First-principles data

## rhombohedral ZnIn2SnO6 in R3, #146, +2.4% strain along the [0001] axis, no transverse cell relaxation
DFT-r2SCAN results
energy relative to the unstrained cell: 4.659 meV/atom
uniaxial stress, positive in tension: 5.061 GPa

## orthorhombic W2MoSi6 in C222, #21
MN12-SX results
calculated smallest direct gap: 1.029 eV

## rhombohedral MgLu2CoO6 in R-3, #148
SevenNet-l3i5 (machine-learned potential) results
lowest optical phonon at the zone centre (negative if imaginary): 81.16 cm⁻¹

## trigonal Mo3SnS7Te in P3m1, #156
DFT-PBEsol results
density of states within about 0.4 eV of the Fermi level: 0.102 states/eV per atom

## monoclinic Cu2TiS3 in C2/m, #12
optB88-vdW results
calculated smallest direct gap: 0.446 eV

## triclinic V2TaWGe8 in P-1, #2
DFT-PBEsol results
longitudinal speed of sound in a polycrystal: 5.856 km/s
transverse speed of sound in a polycrystal: 3.643 km/s
elastic Debye temperature: 486.3 K

## trigonal NaHf2N3 in P-3m1, #164
vdW-DF-cx results
volume: 12.5 Å³/atom

## rutile-type RuO2, under biaxial strain of -0.75% in the (001) plane
r²SCAN+SOC results
density of states within about 0.2 eV of the Fermi level: 0.493 states/eV per atom
energy relative to the unstrained cell: 1.601 meV/atom
mean in-plane stress, positive in tension: -3.418 GPa

## triclinic Ag2Al2Se2TeS in P1, #1
DFT-PBEsol results
bulk modulus: 44 GPa

## ScIr3C in Pm-3m
DFT-r2SCAN results
volume: 14.0 Å³/atom

## cubic CoAl7 in Fm-3m, #225, in the CoPd7 lattice
PET-OMat-S (machine-learned potential) results
remark: without LO-TO splitting
top optical phonon: 393 cm-1

## monoclinic As2SSe2 in C2/m, #12
r²SCAN+D3(BJ) results
volume: 23.6 Å³/atom